Simulation summary

free-standing (001) slab of polar orthorhombic (Pca21) HfO2 with 3 cation layers, polar axis along c, clean surfaces by r2SCAN+rVV10 (remark: not checked against measurements; it may have no barrier to the lower form; only metastable) -> polar displacement in the film's middle as a share of the bulk's (along the bulk's direction) 41 %, polar displacement of the cations relative to the anions in the film's middle (in-plane magnitude) 0.007 Å, polar displacement of the cations relative to the anions in the film's middle (toward the positive face) 0.117 Å
free-standing (100) slab of polar orthorhombic (Pca21) ZrO2 with 2 cation layers, polarization along c, fluorine substituted for oxygen 2:1 on both surfaces, 2 O replaced per surface per 26 Å² cell by r2SCAN+rVV10 (remark: not checked against measurements) -> polar displacement in the film's middle as a share of the bulk's (along the bulk's direction) 104 %, polar displacement of the cations relative to the anions in the film's middle (in-plane magnitude) 0.300 Å, polar displacement of the cations relative to the anions in the film's middle (out-of-plane magnitude) 0.000 Å
free-standing (010) slab of polar orthorhombic (Pca21) Hf0.5Zr0.5O2 with 3 cation layers, Ps along c, interleaved Hf and Zr atomic layers, nothing adsorbed by r2SCAN+rVV10 (remark: not checked against measurements; it may have no barrier to the lower form; only metastable) -> polar displacement in the film's middle as a share of the bulk's (along the bulk's direction) 86 %, polar displacement of the cations relative to the anions in the film's middle (in-plane magnitude) 0.255 Å, polar displacement of the cations relative to the anions in the film's middle (out-of-plane magnitude) 0.002 Å
free-standing wurtzite (P6_3mc) GaN(0001) slab with 2 cation layers, 2×2 surface unit cell (35 Å²) with 3 each of OH⁻ and H⁺ adsorbed on the positive and negative sides, respectively by r2SCAN+rVV10 (remark: not checked against measurements) -> polar displacement in the film's middle as a share of the bulk's (along the bulk's direction) 100 %, polar displacement of the cations relative to the anions in the film's middle (in-plane magnitude) 0.008 Å, polar displacement of the cations relative to the anions in the film's middle (toward the positive face) 0.637 Å
free-standing wurtzite (P6_3mc) ZnO(10-10) slab with 6 cation layers, -2% in-plane biaxial strain, unpassivated by r2SCAN+rVV10 (remark: not checked against measurements) -> polar displacement in the film's middle as a share of the bulk's (along the bulk's direction) 101 %, polar displacement of the cations relative to the anions in the film's middle (in-plane magnitude) 0.585 Å, polar displacement of the cations relative to the anions in the film's middle (out-of-plane magnitude) 0.001 Å